DFT results

r2SCAN gives Pd5AlP (P4/mmm) a phonon-limited resistivity at 300 K along the best direction in r2SCAN, with any correction for spin-orbit coupling of 11.12 μΩ cm.